| formula | space group | case | functional | remark | result |
|---|---|---|---|---|---|
| Zn atom inserted into amorphous Si2N2O | - | charge 0, mean over cells | HSE06 on r2SCAN geometries | not checked against measurements; a learned potential made the glass; the guest binds to a flaw of the glass in some cells; the glass settles at the lowest site, which raises the barrier | barrier to diffuse 10 Å from its lowest-energy site 3.02 eV |
| cubic PtAl2 (platinum dialuminide) | Fm-3m | W diffusion by exchange with a vacancy, on Al's site, paired with a vacancy of Al | RPBE on r2SCAN geometries | not checked against measurements | impurity–vacancy binding energy (positive if attractive) 0.00 eV |
| zinc-blende GaP | F-43m | S on P's site next to interstitial H, charge 0, C3v symmetry, further mode above the host's phonon bands: the highest of 2, largest on a P with 4 Ga and 1 H as neighbours | r2SCAN meta-GGA | - | ω_harm 413 1/cm |
| the reaction Al(N(CH3)2)3* → Al(N(CH3)2)2* + N(CH3)2* on Al-terminated RuAl(100) precovered with 22.3 Ru per nm² | - | 1.61 nm² cell | optB88-vdW//rev-vdW-DF2 | the same calculation in rev-vdW-DF2 missed its lab check on clean surfaces' barriers; the program warned about an electronic state; the search may have missed a lower arrangement of the layer | activation energy from the adsorbed reactant 0.73 eV; transition-state energy referenced to the vapor-phase reactant -3.75 eV; transition-state destabilisation relative to the clean surface, both energies referenced to the gas (positive = less stable) -1.48 eV |
| SiOₓ glass (x = 1.75, simulated as Si40O70) | - | reaction Si-Si + HBr → Si-Br + H-Si of one molecule with one Si-Si bond, lowest found in a search over such bonds | r2SCAN on r2SCAN+rVV10 geometries | the same calculation in r2SCAN+rVV10 missed its lab check on reaction energies; the glass is a bond-switching model | reaction energy relative to the gas-phase molecule and the pristine glass (negative = exothermic) -0.60 eV |
| added Ni atom in a-SiBCN (8% H) | - | mean over cells' lowest sites | PBEsol on r2SCAN geometries | not checked against measurements; the glass is a bond-switching model; the guest binds to a flaw of the glass in some cells | (1−/0) defect level above the top of the valence band 1.90 eV |
| amorphous In-Ga-Zn oxide (In:Ga:Zn = 3:1:2) | - | O atom (bonded to 2 In and 1 Ga; 3.56 Å from the defect) at an O vacancy holding one H (charge -1; as H on metal; the missing O was bonded to 1 In and 3 Zn; nearest metals Zn at 1.7 Å, Zn at 1.9 Å, In at 2.0 Å, Zn at 2.1 Å and Zn at 3.3 Å) | r2SCAN meta-GGA | not checked against measurements; a learned potential made the glass; it may ionize in a larger cell; metals trap two of the electrons, and in HSE06 such forms are almost never as stable as charge +1; without the cell's charged background, about 0.2 eV higher per unit of positive charge; with the core hole its sign may differ | initial-state O 1s core-level shift (CLS) from the mean O binding energy in the defect-free film -0.23 eV; O 1s binding energy shift without final-state effects, relative to the same atom in the absence of the defect -0.22 eV |
| cubic Zn4SeS3 | P-43m | Pb_Zn defect, an ordered alloy | r2SCAN with HSE06 band edges | spin-orbit coupling matters here, and is left out; the host's gap may be too narrow | (1+/2+) defect level above the top of the valence band 0.48 eV; (1+/2+) defect level below the bottom of the conduction band 2.55 eV; (0/1+) defect level above the top of the valence band 1.01 eV; (0/1+) defect level below the bottom of the conduction band 2.02 eV |
| clean α-Al2O3(0001) surface | - | ordered monolayer of the thiol C7H8S (R-SH → RS* + H*, R = benzyl, H* on a surface anion) | r2SCAN+rVV10 on rev-vdW-DF2 geometries | this kind of calculation missed its lab check | surface density that minimises the energy per adsorbed molecule (2.56, 3.41 and 5.11 compared) 2.56 molecules/nm² |
| (111) face of bare nickel | - | ordered monolayer of the thiol C6HF5S (R-SH → RS* + ½ H2, R = pentafluorophenyl) | BEEF-vdW on rev-vdW-DF2 geometries | not checked against measurements; a small difference, which magnifies errors | grafting energy per additional molecule between grafting densities of 3.21 and 3.85 nm⁻² (negative = favourable) -1.7 eV |
| Si at the Ir(111)/TiN(001) coincidence interface | - | one solute atom per 1.02 nm², matched at 16:11 surface cells, rotated by 4.3°, TiN strained by 3.6% and 0.3% | RPBE | the same calculation in r2SCAN missed its lab check; an idealized interface, with no sites tried inside the TiN | Δ(2γ_int) per solute atom in the Rice-Wang model, solute on the TiN fracture surface (negative = embrittling) 1.71 eV |
| wurtzite AlN | P63mc | interstitial Ni, charge +1, 1 unpaired electron, no free-carrier scattering, 1e20 defects/cm³ | r2SCAN + T-matrix and Boltzmann transport | this method missed its lab check on dopants that give free carriers; the defect's scattering is probably a little low; leaves out scattering by the defect's spin or reorientation | average phonon-defect scattering rate at 2 THz 4.6 ns⁻¹; average phonon-defect scattering rate at 3 THz 190 ns⁻¹; average phonon-defect scattering rate at 4 THz 240 ns⁻¹; average phonon-defect scattering rate at 6 THz 110 ns⁻¹; average phonon-defect scattering rate at 8 THz 120 ns⁻¹; average phonon-defect scattering rate at 12 THz 90 ns⁻¹ |
| the gas-phase dissociative electron attachment e⁻ + MoO2(NH2)(iPr-amd) → MoO(NH2)(iPr-amd)⁻ + O | - | iPr-amd: N,N'-diisopropylacetamidinato | B2GP-PLYP-D3(BJ)//ωB97X-D3(BJ) | not checked against measurements | reaction threshold energy from thermochemistry at 0 K 6.01 eV |
| a 2-atom Mn cluster on bare MgO(100) | - | lowest form found, unreacted with the surface | HSE06+D3(BJ)//r2SCAN+rVV10 | the same calculation in r2SCAN+rVV10 missed its lab check | per-atom dissociation energy of the supported cluster into isolated adatoms 0.15 eV; dissociation energy for loss of one atom as an isolated adatom 0.29 eV; average binding energy per atom of the supported cluster, free-atom reference (positive = bound) 1.03 eV |
| SiH2CH3/Si-terminated Mo3Si(110) with an Mo precoverage of 17.7 nm⁻² | - | 1.35 nm² cell | optB88-vdW//rev-vdW-DF2 | the same calculation in rev-vdW-DF2 missed its lab check on clean surfaces; an adsorbed state may be short-lived | formation energy w.r.t. CH4(g) + SiH4(g) + H2(g) -1.66 eV; change in adsorption energy relative to the clean surface (positive = weaker binding) -0.76 eV |
| single Cl adatom on the Au(111) surface | - | - | transition-state theory on PBEsol with r2SCAN+rVV10's prefactor | the same calculation in r2SCAN+rVV10 missed its lab check on barriers; only a scale, as the barrier is under 3 kT | single-path hopping rate in the most favorable direction at 25 °C 2.3e+11 s⁻¹; single-path hopping rate in the most favorable direction at 100 °C 3.5e+11 s⁻¹; single-path hopping rate in the most favorable direction at 250 °C 5.8e+11 s⁻¹; single-path hopping rate in the most favorable direction at 400 °C 7.6e+11 s⁻¹ |